DFT results

PBE0-D3(BJ)/SMD//B3LYP-D4 with 12 explicit outer waters predicts that the aqueous conversion of [Cu(NH₃)₃(H₂O)]⁺ and NH₃ into [Cu(NH₃)₄]⁺ and H₂O (remark: the same calculation in ωB97M-V/SMD missed its lab check; the method's mean absolute error on like measurements is 2.2 log units) has a log10 of the binding constant at 25 °C of 0.2.
ωB97M-V//r2SCAN+rVV10 gives the reaction C4H12NSi* + H2 → C4H13NSi + H* at a full inhibitor layer of bis(dimethylamino)dimethylsilane (bound by SiMe2(NMe2)2 + H* → SiC4H12N* + C2H7N; 2.1 per nm²) on amorphous SiO₂ with 4.1 OH/nm² (1.45 nm² supercell) (remark: r2SCAN+rVV10 missed its lab check on layers' densities and losses; one patch of a glass that a learned potential made; the slab has a lower form) an activation barrier (from the adsorbed state) of 2.74 eV, a transition-state energy (relative to the separated reactants) of 2.64 eV, a reaction energy (from the separated reactants to the adsorbed products) of 1.06 eV, a reaction energy (from the separated reactants to the separated products) of 1.76 eV and a desorption energy of the gaseous product of 0.69 eV.
scalar-relativistic PBE0 gives the isolated neutral Ca–Xe diatomic system (lowest potential curve found, separated-atom asymptote set to zero) (remark: not checked against measurements) an interaction energy (2 Å apart) of 7.699 eV, an interaction energy (2.2 Å apart) of 4.167 eV, an interaction energy (2.4 Å apart) of 2.309 eV, an interaction energy (2.6 Å apart) of 1.335 eV, an interaction energy (2.8 Å apart) of 0.813 eV and an interaction energy (3 Å apart) of 0.518 eV.
PBEsol + non-self-consistent spin-orbit coupling on rescaled r2SCAN geometries predicts that a free-standing 1.27 nm thick (10-10) film of TaN (space group P-6m2) (10 atomic layers, unlike faces with the top one Ta-terminated, 300 K, current along [0001]) (remark: not checked against measurements; a slightly lower magnetic state may exist) has a ballistic conductance per width (Fermi level shifted by -0.2 eV) of 8.30 G₀/nm, a ballistic conductance per width (Fermi level shifted by -0.1 eV) of 7.87 G₀/nm, a ballistic conductance per width (Fermi level shifted by +0.1 eV) of 4.92 G₀/nm and a ballistic conductance per width (Fermi level shifted by +0.2 eV) of 4.39 G₀/nm.
B2GP-PLYP-D3(BJ)//ωB97X-D3(BJ) predicts that O⁻ production by DEA to gas-phase RuO₂ with RuO as the neutral fragment (remark: not checked against measurements) has a thermochemical threshold energy at 0 K of 4.20 eV.
r2SCAN+rVV10 gives partially Cl-substituted Si(100)-(2×1) with one OH and one H per dimer and all OH on the same side of the row, 1.7 OH nm⁻² exchanged for Cl (1.18 nm² surface cell) (remark: from a provisional projection) a mean Cl-Si ICOHP (added Cl bonded to 1 Si) of -6.66 eV and a mean Cl-Si bond order ICOBI (added Cl bonded to 1 Si) of 0.84.
rev-vdW-DF2 gives an ordered monolayer of the amine C8H19N (R-NH2 → RNH2*, R = octyl) on bare m-HfO₂(001) surface (3.79 molecules per square nanometre, with 1 in the computational cell) (remark: this kind of calculation missed its lab check; such changes were mostly too negative) a change in work function on coating (the step in the vacuum level, with no band bending) of -2.50 eV.
LDA gives P42/nmc tetragonal ZrO₂, Ba on 3.12% of cation sites, compensating O vacancies on 1.56% of O sites (polar-phase (001) in-plane lattice, ε_∥ = 0%, this phase in its lowest-energy epitaxial orientation, single quasirandom Zr₃₁BaO₆₃ supercell) (remark: not checked against measurements) a shortest edge of the pseudocubic cell of 5.017 Å, a middle edge of the pseudocubic cell of 5.051 Å and a longest edge of the pseudocubic cell of 5.232 Å.
LAK on r2SCAN geometries gives an In atom (bonded to 5 O; to 6 O without the defect; 2.44 Å from the defect) at an O vacancy holding one H (charge +1; as H on metal; the missing O was bonded to 1 In and 3 Zn; nearest metals Zn at 1.9 Å, Zn at 2.0 Å, Zn at 2.2 Å, In at 2.4 Å and Zn at 3.0 Å) in amorphous indium-zinc oxide (1:1 In:Zn) (remark: such values missed their lab check, which had only other elements; a learned potential made the glass) a quadrupole coupling C_Q of ¹¹⁵In of 189 MHz.
rev-vdW-DF2 gives the reaction CoCp(CO)* → Co(CO)* + (Cp)* on Co/Si-terminated CoSi(100) (remark: this method puts whole depositions too far uphill) a reaction energy (each species adsorbed separately) of 0.90 eV.
RPBE//rev-vdW-DF2 gives the reaction Ti(CH3)Cl3* + H* → TiCl3* + CH4* on Si-terminated C54-TiSi2(111) an activation barrier from the separately adsorbed reactants of 1.05 eV.
RPBE//rev-vdW-DF2 predicts that the elementary step CHNH₂* + * → NH₂* + CH* on Pt(111) has an activation barrier from the adsorbed reactant of 1.21 eV.
HSE06 gives Sr replacing Ti (Sr_Ti) in rutile (titania) a distance from the Sr atom to its nearest neighbour, O (charge 0) of 2.22 Å, a displacement of the Sr atom from the lattice site (charge 0) of 0.50 Å, a distance from the Sr atom to its nearest neighbour, O (charge -1) of 2.26 Å, a displacement of the Sr atom from the lattice site (charge -1) of 0.37 Å, a distance from the Sr atom to its nearest neighbour, O (charge -2) of 2.25 Å and a displacement of the Sr atom from the lattice site (charge -2) of 0.20 Å.
HSE06 ΔSCF on r2SCAN geometries predicts that an O atom (neighbours Ga at 1.87 Å (which has 4 O), In at 2.05 Å (4 O), In at 2.22 Å (6 O); 2.31 Å from the defect) at an O vacancy holding one H (charge +1; as H on metal; the missing O was bonded to 3 In and 1 Ga; nearest metals In at 1.9 Å, In at 2.5 Å, In at 2.6 Å, Ga at 2.7 Å and Zn at 3.0 Å) in amorphous In-Ga-Zn oxide (In:Ga:Zn = 1:2:1) (remark: not checked against measurements; a learned potential made the glass; includes a lasting rearrangement of the glass; without the cell's charged background, about 0.2 eV higher per unit of positive charge) has a core-level O 1s binding-energy shift (relative to its element's mean in the defect-free film) of 0.24 eV.
r2SCAN gives an O atom (bonded to 2 In and 1 Zn; 3.26 Å from the defect) at an O vacancy holding one H (charge +1; as H on metal; the missing O was bonded to 1 In and 3 Zn; nearest metals Zn at 1.9 Å, Zn at 1.9 Å, Zn at 2.3 Å, In at 2.4 Å and Ga at 3.6 Å) in amorphous InGaZnO4 (cooled at 270 K/ps) (remark: such values missed their lab check; a learned potential made the glass) a quadrupole coupling C_Q of ¹⁷O of 5.37 MHz and a field-gradient asymmetry η of 0.68.
r2SCAN gives 1/3[1̄21̄0](101̄0) slip in zinc(II) oxide (space group P6₃mc, #186) (1.89 Å between the planes across the cut, 3% out-of-plane tensile strain, constant-stress enthalpy including the work term of the normal load) (remark: not checked against measurements) a unstable stacking fault energy (relaxed only along the normal) of 1123 mJ/m², a fraction of the slip at the energy's maximum (relaxed only along the normal) of 0.5 and a greatest restoring stress (relaxed only along the normal) of 11.64 GPa.
harmonic transition-state theory on RPBE//rev-vdW-DF2 predicts that the reaction Mo(CH2CHCH2)Cp(CO)2* → Mo(CH2CCH2)Cp(CO)2* + H* on Mo(321) (remark: the barrier may be too low, as DFT didn't follow the whole path; the barrier may be far too high, as the path may not begin at the reactant's lowest pose) has a log10 of the forward rate constant in s⁻¹ (200 °C) of 12.5, a log10 of the forward rate constant in s⁻¹ (300 °C) of 12.6, a log10 of the forward rate constant in s⁻¹ (400 °C) of 12.7, a log10 of the backward rate constant in s⁻¹ (300 °C, per site at unit coverages) of 6.8 and a log10 of the reaction probability per collision from the gas (300 °C) of 0.0.
r2SCAN+rVV10 gives a surface Ru atom (bonded to 9 Ru, and to Cl of the adsorbate; level with the adsorbate-free surface's top heavy atom; one of 3 alike) beside reacted HCl (split into Cl (on Ru) and H (on Ru)) on bare Ru(0001) (coverage 0.99 per nm²) (remark: other products may be lower) a shortest bond length Ru-Ru of 2.58 Å, a longest bond length Ru-Ru of 2.73 Å and a bond length Ru-Cl (to the adsorbate) of 2.46 Å.
PBE0-D3(BJ)/SMD//B3LYP-D4 predicts that the aqueous cleavage of the Si-N bond of Si(NH2)F2-NHSiH3 (a cluster model of silicon nitride) by HF with H3O⁺ (3 further explicit waters, etchant at 1 mol/L, its parts already together, an alternative to the lowest path found, associative path) (remark: this method missed its lab check; ωB97M-V's Si-N barriers are far below those from measured etch rates) has a Gibbs energy barrier at 25 °C (largest rise from the reactants or any minimum reached first) of 47.6 kJ/mol.
HSE06 gives La on Ti's site in a stack of orthorhombic Hf0.5Zr0.5O2 between TiN(111) electrodes with 5.6 more O per nm² (in the electrode's outer plane at interface 1, at a site bonded to 3 N + 3 O, 6.3×10¹³ per cm²) (remark: one site in one model; run without spin) a Bader charge of the La atom of 1.44 e.
LDA predicts that vacancy-compensated Mg-doped Pca2₁ Hf₀.₅Zr₀.₅O₂, Mg on 3.12% of cation sites and vacancies on 1.56% of O sites (polar-phase (111) in-plane lattice, ε_∥ = +2%, this phase in its lowest-energy epitaxial orientation, single quasirandom Zr₁₆Hf₁₅MgO₆₃ supercell) (remark: not checked against measurements) has a shortest edge of the pseudocubic cell of 5.042 Å, a middle edge of the pseudocubic cell of 5.052 Å and a longest edge of the pseudocubic cell of 5.230 Å.
one-shot HSE06 on r2SCAN+rVV10 orbitals and geometries gives a free-standing (001) film of 6 cation layers cut from polar orthorhombic (Pca21) ZrO2 (polar axis c, 1×2 cell, with 2 × (OH⁻ added on the positive face and H⁺ added on the negative face), doped with 1 Si for Zr per 53 Å² cell, dopants in the outermost cation layer at the polarization's negative face) (remark: not checked against measurements; sensitive to the arrangement of H; the k-mesh can miss a band edge) an ionisation energy (polarization's positive face) of 7.53 eV, an ionisation energy (polarization's negative face) of 7.58 eV, an electron affinity (polarization's positive face) of 2.22 eV, an electron affinity (polarization's negative face) of 2.27 eV and a calculated band gap (counting any surface states) of 5.3 eV.
HSE06-D3(BJ)//r2SCAN+rVV10 predicts that the reaction Cl* + H* → HCl(g) (recombinative desorption) at two bonded surface atoms (Ge-Cl and Sn-H) on H/Ge(110) surface, H-covered everywhere but the reaction site (1.36 nm² surface cell) (remark: r2SCAN+rVV10 missed its lab check on barriers) has an activation barrier of 1.85 eV and a reverse barrier (from the adsorbed products) of 0.46 eV.
transition-state theory on rev-vdW-DF2//r2SCAN+rVV10 gives the reaction N-H* + SiHCl3 → N-SiCl3* + H2 on a-Si₃N₄ surface bearing 4.3 NH₂ groups and 4.3 NH groups per nm² (1.16 nm² supercell, gas pressure 10 Pa) (remark: this method missed its lab check on sticking probabilities; includes a surface proton's move; its edge-sharing tetrahedra may be unusually reactive; one patch of a glass that a learned potential made; other bonds change too; the slab has a lower form; with estimated vibrations) a log10 of the net rate per site in s⁻¹, ignoring competing reactions (150 °C) of -2.7, a log10 of the net rate per site in s⁻¹, ignoring competing reactions (250 °C) of -2.4, a log10 of the net rate per site in s⁻¹, ignoring competing reactions (350 °C) of -2.2 and a log10 of the net rate per site in s⁻¹, ignoring competing reactions (450 °C) of -2.0.
harmonic transition-state theory on RPBE//rev-vdW-DF2 predicts that MoO₂Cl₂* dissociation to MoOCl₂* + O* over O-precovered (7.3 nm⁻²), Si-terminated tetragonal MoSi₂(112) (surface cell area 1.24 nm²) (remark: the surface itself rearranges; an adsorbed state may be short-lived; it may split as it lands; the layer has a lower arrangement that the search missed; may include a further rebuilding of the surface; only an estimate, as no saddle converged; may be too fast, as any rise to the separated fragments isn't counted) has a log10 of the forward rate constant in s⁻¹ (200 °C) of 9.9, a log10 of the forward rate constant in s⁻¹ (300 °C) of 10.4 and a log10 of the forward rate constant in s⁻¹ (400 °C) of 10.7.
B2GP-PLYP-D3(BJ)//ωB97X-D3(BJ) predicts that the gas-phase dissociative ionization e⁻ + Ir(C5Me5)(cod) → Ir(cod)⁺ + C5Me5 + 2 e⁻ (cod: 1,5-cyclooctadiene) (remark: not checked against measurements) has a thermochemical threshold energy at 0 K of 11.24 eV.
HSE06 predicts that interstitial Fe in alpha-Al2O3 (space group R-3c) (charge -1, spin 1/2, about C1 symmetry, nucleus: O with 3 Al at 1.73 to 1.87 Å, 2.77 Å from the atom with the most spin) (remark: this charge is never the stable one) has a principal ¹⁷O hyperfine value (smallest in size) of 55.1 MHz, a principal ¹⁷O hyperfine value (middle in size) of 56.3 MHz, a principal ¹⁷O hyperfine value (largest in size) of 67.1 MHz and a core-polarization part of the isotropic ¹⁷O hyperfine coupling of -2.81 MHz.
r2SCAN+rVV10 predicts that a free-standing ZrO₂ slab (parent phase: polar orthorhombic Pca21, orientation: (111), cation layers: 2) (polar axis along c, 1×2 cell, 1 O²⁻ moved from the negative to the positive face per 92 Å² cell, face polarity as cut) (remark: not checked against measurements; the film left that phase as it relaxed, and what it became depends on the search) has a mean bond length of O bound to 2 cations (at the polarization's negative face) of 2.00 Å, a mean Bader charge of O bound to 2 cations (at the polarization's negative face) of -1.27 e, a mean bond length of O bound to 3 cations (at the polarization's negative face) of 2.14 Å, a mean Bader charge of O bound to 3 cations (at the polarization's negative face) of -1.34 e, a mean bond length of O bound to 4 cations (at the polarization's negative face) of 2.20 Å and a mean Bader charge of O bound to 4 cations (at the polarization's negative face) of -1.35 e.
PBEsol (partly with r2SCAN force constants) + T-matrix and Boltzmann transport gives Zr replacing C (Zr_C) in 4H-silicon carbide (off-center Zr_C at the k site of the 4H polytype, q = +1, 1 unpaired electron, 1×10²⁰ defects cm⁻³, without phonon-carrier scattering, isotropic average) (remark: the same calculation in r2SCAN missed its lab check on dopants that give free carriers; the defect's scattering is probably a little low; leaves out scattering by the defect's spin or reorientation; from a small supercell, whose images affect the defect strongly) a reduction of the lattice thermal conductivity at 300 K of 71 % and an added thermal resistivity at 300 K of 5.8 m K/kW.
RPBE//rev-vdW-DF2 gives the reaction Rh(acac)(CO)2* → Rh(acac)(CO)* + CO* on Rh(111) precovered with 6.4 CH3 per nm² (1.57 nm² cell, acac: acetylacetonate) an activation barrier from the adsorbed reactant of 0.20 eV, an energy of the transition state relative to the gas-phase reactant of -0.04 eV and an energy of the transition state less that on the clean surface, both relative to the gas of 0.40 eV.
LAK on r2SCAN geometries gives an O atom (bonded to 3 Ga; 3.60 Å from the defect) at interstitial H (charge +1; as a hydroxyl; nearest metals Zn at 2.4 Å, In at 2.5 Å, In at 2.8 Å, Ga at 2.9 Å and Zn at 2.9 Å) in a-InGaZnO (In:Ga:Zn = 1:3:2) (remark: such values missed their lab check; a learned potential made the glass) a quadrupole coupling C_Q of ¹⁷O of 3.85 MHz.
B3LYP-D4/C-PCM gives the third transition state in the aqueous cleavage of the Si-N bond of SiH(NH2)2-NHSiH3 (a cluster model of hydrogen-rich nitride or polysilazane) by OH⁻ (3 further explicit waters, etchant at 1 mol/L, associative path; at this point: Si-N breaks) a Si-N distance (bond to the leaving group) of 2.500 Å and a magnitude of the imaginary frequency of 125 cm-1.